Computed values

Crystal, Case, Functional, Remark, Result
"fluorinated bixbyite In2O3(111), with 3.4 F per nm²", "ligand transfer F* + SiHCl(CH3)2 → H* + SiFCl(CH3)2, which hands H to a top In atom (originally bonded to 3 O and 3 F), 1.78 nm² cell", r2SCAN+rVV10, this method missed its lab check on barriers; the reagent may bind far more strongly at the surface's O, "Ea from the adsorbed state 0.93 eV; Ea,overall (largest rise from any state to a later one, incl. desorption) 0.93 eV"
"scandium-doped HfO₂, antipolar orthorhombic phase (Pbca), 6.25% of cation sites doped, 1.56% of oxygen sites vacant as compensation", "polar-phase (001) in-plane lattice, ε∥ = +2%, this phase in its lowest-energy epitaxial orientation, single quasirandom Hf₃₀Sc₂O₆₃ supercell", DFT (LDA), not checked against measurements, shortest edge length of the pseudo-cubic unit cell 4.876 Å; second-longest pseudocubic lattice parameter 5.076 Å; longest edge of the pseudocubic cell 5.278 Å